formula & space group & system & theory & remark & result & measured \\
\hline
Hf3Pd2Al3 & P-62m & [1-100] axis strained uniaxially by -3% & r2SCAN meta-GGA & - & electronic DOS in a window of about ±0.2 eV centered on the Fermi energy 0.509 states/eV per atom & - \\
Ta2Nb2CN3 & Cm & - & GGA-PBEsol & - & electronic DOS in a window of about ±0.2 eV centered on the Fermi energy 0.315 states/eV per atom & - \\
AlB2 & P6/mmm & +1% uniaxial strain along [1-100] & GGA-PBEsol & - & electronic DOS in a window of about ±0.2 eV centered on the Fermi energy 0.124 states/eV per atom; E(ε) − E(0) 1.529 meV per atom; uniaxial stress (+ tensile, − compressive) 5.534 GPa & - \\
CrV3P4 & Pm & (001) in-plane biaxial strain of +2% & TM & - & electronic DOS in a window of about ±0.2 eV centered on the Fermi energy 0.567 states/eV per atom & - \\
Zr2S3Se & Fmm2 & at 12 GPa & OFR2 & - & electronic DOS in a window of about ±0.2 eV centered on the Fermi energy 0.431 states/eV per atom & - \\
Sc4AuCu2Zn & R-3m & - & GGA-PBEsol & - & electronic DOS in a window of about ±0.2 eV centered on the Fermi energy 0.780 states/eV per atom; Hill shear modulus 40.95 GPa; isotropic Young's modulus in the Voigt–Reuss–Hill (VRH) scheme 107.9 GPa; single-crystal elastic constant C11 164.4 GPa; single-crystal elastic constant C12 71.57 GPa; single-crystal elastic constant C13 61.63 GPa & - \\
Pt4Te & P-42_1c & lattice fixed to that of Pt4Se & r2SCAN meta-GGA & doubtful: the average over energy may be far from the value at the Fermi level itself, and can even change the other way & electronic DOS in a window of about ±0.2 eV centered on the Fermi energy 0.372 states/eV per atom & - \\
C49 TiSi2 & Cmcm & - & DFT-LDA & - & electronic DOS in a window of about ±0.2 eV centered on the Fermi energy 0.266 states/eV per atom & - \\
Pt3Rh3Al2 & Pmmm & - & GGA-PBEsol & - & electronic DOS in a window of about ±0.2 eV centered on the Fermi energy 0.715 states/eV per atom & - \\
LaAgZn2 & Fm-3m & - & r2SCAN meta-GGA & - & electronic DOS in a window of about ±0.2 eV centered on the Fermi energy 0.401 states/eV per atom; average Fermi velocity 4.904 10⁵ m/s & - \\
Cs3Rb3Bi2 & P3m1 & - & GGA-PBEsol & - & electronic DOS in a window of about ±0.2 eV centered on the Fermi energy 0.567 states/eV per atom & - \\
ZrWGe & P4/nmm & - & DFT-LDA & - & electronic DOS in a window of about ±0.2 eV centered on the Fermi energy 0.665 states/eV per atom & - \\
NbSnS2Se2 & C2/m & +3% shear, axes [010] and [001] & r²SCAN+D3(BJ) & - & electronic DOS in a window of about ±0.2 eV centered on the Fermi energy 0.419 states/eV per atom; E(ε) − E(0) 2.861 meV per atom; tangential stress 1.296 GPa & - \\
Y2Co4Si3P & P4mm & ↑↓↑↓ spin stacking of (100) planes & SOGGA & - & electronic DOS in a window of about ±0.2 eV centered on the Fermi energy 0.657 states/eV per atom; largest local spin magnetic moment μ_spin 0.000 μB; E − E(FM start) 1.27 meV per Co atom & - \\
Pt3TeSSe4 & P3m1 & - & HSE06+D3(BJ) & - & electronic DOS in a window of about ±0.2 eV centered on the Fermi energy 0.115 states/eV per atom & - \\
BaSrMgLaTe4 & P2/m & - & MS0 & - & electronic DOS in a window of about ±0.2 eV centered on the Fermi energy 0.373 states/eV per atom & - \\
Co3CuAl3 & R3m & - & r2SCAN meta-GGA & - & electronic DOS in a window of about ±0.2 eV centered on the Fermi energy 0.498 states/eV per atom; spin polarisation in the vicinity of the Fermi level -41.02 %; largest local spin magnetic moment μ_spin 2.040 μB & - \\
IrCo2GeSi2 & Amm2 & - & MS-PBEl & - & electronic DOS in a window of about ±0.2 eV centered on the Fermi energy 0.530 states/eV per atom; spin polarisation in the vicinity of the Fermi level -22.53 %; largest local spin magnetic moment μ_spin 0.677 μB & - \\
Mn3Cu & Pmmn & - & GGA-PBEsol & doubtful & electronic DOS in a window of about ±0.2 eV centered on the Fermi energy 1.047 states/eV per atom; spin polarisation in the vicinity of the Fermi level 17.34 %; largest local spin magnetic moment μ_spin 1.201 μB & - \\
MgIrRuMnC & Pmmm & - & r2SCAN meta-GGA & not the ground state & electronic DOS in a window of about ±0.2 eV centered on the Fermi energy 0.437 states/eV per atom; spin polarisation in the vicinity of the Fermi level 20.20 %; Hill shear modulus 90.99 GPa; isotropic Young's modulus in the Voigt–Reuss–Hill (VRH) scheme 235.8 GPa; largest local spin magnetic moment μ_spin 3.318 μB; ν (Hill average) 0.296 & - \\
Ti3STe5 & P3m1 & (0001) in-plane biaxial strain of +3% & r²SCAN+D3(BJ) & - & electronic DOS in a window of about ±0.2 eV centered on the Fermi energy 0.458 states/eV per atom; E(ε) − E(0) 13.38 meV per atom; half-trace of the in-plane stress tensor (compression negative) 2.614 GPa & - \\
MgZrPt4Ga2 & Amm2 & (001) in-plane biaxial strain of +3% & r2SCAN meta-GGA & - & electronic DOS in a window of about ±0.2 eV centered on the Fermi energy 0.350 states/eV per atom; E(ε) − E(0) 18.37 meV per atom; half-trace of the in-plane stress tensor (compression negative) 5.904 GPa & - \\
ReAu3Cu & C2/c & (100) in-plane biaxial strain of -1% & HSE12s & - & electronic DOS in a window of about ±0.2 eV centered on the Fermi energy 0.270 states/eV per atom; spin polarisation in the vicinity of the Fermi level 12.83 %; largest local spin magnetic moment μ_spin 2.392 μB & - \\
B2 MnPd & - & (001) in-plane biaxial strain of -1.2% & HSE06 hybrid DFT & not the ground state & electronic DOS in a window of about ±0.2 eV centered on the Fermi energy 0.309 states/eV per atom; spin polarisation in the vicinity of the Fermi level -11.01 %; largest local spin magnetic moment μ_spin 4.486 μB; half-trace of the in-plane stress tensor (compression negative) 1.783 GPa & unstrained MnPd (P4/mmm): ordered moment 4.4 μB (for Mn, neutron diffraction) \\
Co4PtPd4 & I4/mmm & - & r2SCAN meta-GGA & - & electronic DOS in a window of about ±0.2 eV centered on the Fermi energy 0.699 states/eV per atom; spin polarisation in the vicinity of the Fermi level -47.80 %; largest local spin magnetic moment μ_spin 2.095 μB & - \\
MgLa2CoCd & P4/mmm & - & HSE06 hybrid DFT & - & electronic DOS in a window of about ±0.2 eV centered on the Fermi energy 0.563 states/eV per atom & - \\
Mg2Y3Sn & P-3m1 & (0001) in-plane biaxial strain of -2.4% & r2SCAN meta-GGA & - & electronic DOS in a window of about ±0.2 eV centered on the Fermi energy 0.588 states/eV per atom; E(ε) − E(0) 13.95 meV per atom; half-trace of the in-plane stress tensor (compression negative) -3.655 GPa & - \\
Ni3P2 & P4/mbm & at 6 GPa & r2SCAN meta-GGA & - & electronic DOS in a window of about ±0.2 eV centered on the Fermi energy 0.254 states/eV per atom & - \\
HfPb2 & Cmcm & - & DFT-LDA & doubtful & electronic DOS in a window of about ±0.2 eV centered on the Fermi energy 0.412 states/eV per atom & - \\
TaOsAgO6 & P312 & (0001) in-plane biaxial strain of -2% & OFR2 & - & electronic DOS in a window of about ±0.2 eV centered on the Fermi energy 0.338 states/eV per atom; spin polarisation in the vicinity of the Fermi level 72.41 %; largest local spin magnetic moment μ_spin 1.349 μB & - \\
Pd5Si & P-62m & - & GGA-PBEsol & - & electronic DOS in a window of about ±0.2 eV centered on the Fermi energy 0.724 states/eV per atom & - \\
SrCu2PbSb2 & P-3m1 & - & DFT-LDA & - & electronic DOS in a window of about ±0.2 eV centered on the Fermi energy 0.186 states/eV per atom; Hill shear modulus 33.15 GPa; isotropic Young's modulus in the Voigt–Reuss–Hill (VRH) scheme 84.82 GPa; single-crystal elastic constant C11 127.3 GPa; single-crystal elastic constant C12 58.40 GPa; single-crystal elastic constant C13 42.28 GPa & - \\